DFT results

Crystal & System & Functional & Remark & Maxwellian EII rate coefficient at kT_e = 2 eV [m³/s] & Maxwellian EII rate coefficient at kT_e = 3 eV [m³/s] & Maxwellian EII rate coefficient at kT_e = 5 eV [m³/s] & Maxwellian EII rate coefficient at kT_e = 10 eV [m³/s] \\
\hline
gaseous ZrCp(NMe2) & name: (cyclopentadienyl)(dimethylamido)zirconium & binary-encounter-Bethe (BEB) theory on Hartree-Fock orbitals with an ωB97M-V threshold & not checked against measurements; Hartree-Fock's electronic state may differ from DFT's & 3e-15 & 1.3e-14 & 5.2e-14 & 2e-13 \\
gaseous SiCl2(NMe3) & name: dichloro(trimethylamine)silicon & binary-encounter-Bethe (BEB) theory on Hartree-Fock orbitals with an ωB97M-V threshold & not checked against measurements & 7.3e-16 & 4.8e-15 & 2.8e-14 & 1.4e-13 \\
gaseous AlH3(py) & name: trihydrido(pyridine)aluminium & binary-encounter-Bethe (BEB) theory on Hartree-Fock orbitals with an ωB97M-V threshold & not checked against measurements & 5.2e-16 & 3.9e-15 & 2.4e-14 & 1.2e-13 \\
gaseous InCl2 & name: indium dichloride & binary-encounter-Bethe (BEB) theory on Hartree-Fock orbitals with an ωB97M-V threshold & not checked against measurements & 2.6e-16 & 2.2e-15 & 1.4e-14 & 7.3e-14 \\